According to r2SCAN meta-GGA, complex of one oxygen vacancy and 2 fluorine atoms near the a-Al$_2$O$_3$/a-InGaZnO$_4$ interface (at a depth of 2.0 Å in amorphous Al$_2$O$_3$ from interface 2) (remark: one site in one model; a lower structure may be missing; not checked against measurements) has a binding energy (positive if bound) relative to 2 free F atoms (Fermi level at the VBM of amorphous InGaZnO4) of 6.06 eV, a binding energy (positive if bound) relative to 2 free F atoms (Fermi level at mid-gap of amorphous InGaZnO4) of 7.57 eV and a binding energy (positive if bound) relative to 2 free F atoms (Fermi level at the CBM of amorphous InGaZnO4) of 9.08 eV.

At the rev-vdW-DF2//r²SCAN+rVV10 level, HfCp(NMe2)3 adsorbed on Ge(100)-(2×1), with one H on each dimer atom (associative (non-dissociative) adsorption at 0.78 nm⁻²) (remark: not checked against measurements) shows an adsorption energy (negative if bound) of -0.61 eV.

At the ωB97M-V//ωB97X-D3(BJ) level, the gas-phase dissociation BBr3(SMe2)⁺ (in loosely held pieces) → BBr3⁺ + Me2S (remark: not checked against measurements; DFT may falsely share the charge between the ion's pieces) shows a dissociation energy at 0 K of 2.26 eV.

At the LAK on r²SCAN geometries level, an O atom (bonded to 2 In and 1 Ga; 2.76 Å from the defect) at an O vacancy holding one H (charge -1; as H on metal; the missing O was bonded to 3 In and 1 Ga; nearest metals In at 1.8 Å, In at 2.4 Å, Ga at 2.6 Å, In at 3.5 Å and In at 3.6 Å) in amorphous InGaZnO_x (In/Ga/Zn molar ratio 2/1/1) (remark: such values missed their lab check; a learned potential made the glass; it may ionize in a larger cell; metals trap two of the electrons, and in HSE06 such forms are almost never as stable as charge +1; includes a lasting rearrangement of the glass) shows a quadrupole coupling C_Q of ¹⁷O of 4.12 MHz.

According to r²SCAN+rVV10, AlN (wurtzite), Be content 12.5% and Si content 12.5% of cation sites (0 GPa, one Al$_{36}$Be$_6$Si$_6$N$_{48}$ quasirandom supercell, spatially uniform +P to −P switching through P6_3/mmc) (remark: not checked against measurements) has a switching barrier of 270.3 meV per formula unit, an energy of the reversed state relative to the start, with the dopants left in place of -0.1 meV per formula unit and a spontaneous polarization (half the charge switched along c) of 140.0 μC/cm².

At the r2SCAN meta-GGA level, oxygen vacancy (V_O) close to the interface between amorphous HfO$_2$ and amorphous InGa$_3$Zn$_2$O$_8$ (d = 3.0 Å from interface 2 into a-HfO$_2$, local coordination 3 × Hf) (remark: one site in one model; one charge is only metastable; not converged with the cell's size; a lower structure may be missing; the same calculation in HSE06 missed its lab check) shows a transition level above valence band of amorphous InGa3Zn2O8 (+2/+1) of 3.05 eV.

At the r2SCAN meta-GGA level, N at an interstitial site (N$_{\mathrm{i}}$) in magnesium aluminium oxide spinel (space group Fd$\bar{3}$m, No. 227) (remark: the spin is unsure; a lower state may be missing) shows a local moment on the N atom (charge 0, in its PAW sphere) of 0.41 μB.

At the r²SCAN+rVV10 level, a Cl atom (bonded to Ti, and to Al of the surface; one of 2 alike) of intact adsorbed TiCl4 on bare Al(111) slab (at a coverage of 0.91/nm²) shows a bond length Cl-Ti of 2.49 Å, a bond length Cl-Al (to the surface) of 2.29 Å and a height above the adsorbate-free surface's top heavy atom of 2.7 Å.

According to r²SCAN+rVV10//rev-vdW-DF2, Al(CH$_2$CHCH$_2$)(C$_2$H$_5$)$_2$ adsorbed on NiAl(110) exposing both Al and Ni atoms (remark: the same calculation in rev-vdW-DF2 missed its lab check) has an adsorption energy (negative if bound) of -1.72 eV and a formation energy (against Al(s), CH4(g) and H2(g)) of 5.07 eV.

At the ωB97M-V/SMD//B3LYP-D4 with no outer waters level, [Ru(C$_2$O$_4$)(OH)(H$_2$O)$_3$] in water (octahedral, doublet, ligand bound by 2 carboxyl O; ligand, in any protonation state: oxalate) shows a HOMO energy of -8.905 eV, a LUMO energy (may be a diffuse state) of -0.336 eV, a continuum solvation energy of -299.3 kJ/mol and a dipole moment of 25.93 D.

At the HSE06 on r²SCAN geometries level, a Zn atom (neighbours O at 1.92, 1.98 and 1.99 Å; H at 1.71 Å; nearest metal Zn at 3.01 Å; 1.71 Å from the defect) at an O vacancy holding two H (charge +1; as two H on metals; the missing O was bonded to 4 Zn; nearest metals Zn at 1.8 Å, Zn at 1.9 Å, Zn at 1.9 Å, Zn at 2.1 Å and Ga at 3.5 Å) in amorphous InGaZnO_x (In/Ga/Zn molar ratio 5/1/6) (remark: a learned potential made the glass; the structure isn't a minimum in HSE06; the isotropic part lacks core polarization; this form is never the stable one in HSE06) shows an isotropic ⁶⁷Zn hyperfine coupling of 17.4 MHz, a principal ⁶⁷Zn hyperfine value (smallest in size) of 12.4 MHz, a principal ⁶⁷Zn hyperfine value (middle in size) of 13.1 MHz and a principal ⁶⁷Zn hyperfine value (largest in size) of 26.8 MHz.

At the RPBE//r²SCAN+rVV10 level, the reaction OH(surface) + HCl(g) → Cl(surface) + H2O(g) on hydroxylated rutile SnO2(110), with 4.7 terminal OH and 4.7 bridging OH per nm², after replacing 9.3 OH per nm² by Cl (in-plane supercell area: 1.29 nm2) (remark: not checked against measurements; sensitive to the slab's thickness) shows a mean reaction energy (from zero up to this coverage) of 0.12 eV and a mean reaction energy (from 7.0 per nm² up to this coverage) of 0.59 eV.